Computed values

orthorhombic GeSi₂ (#44), neutral vacant silicon site (Vac_{Si}) (next to 2 Ge and 2 Si), 30-atom cell by DFT-PBE => average outward relaxation of the first-neighbor shell around the defect -0.155 Å, displacement d_max of the most displaced host atom 0.244 Å
trigonal TaNb₂WC₂ (#156), neutral vacant tantalum site (Vac_{Ta}), 24-atom cell by DFT-PBE => average outward relaxation of the first-neighbor shell around the defect 0.051 Å, displacement d_max of the most displaced host atom 0.093 Å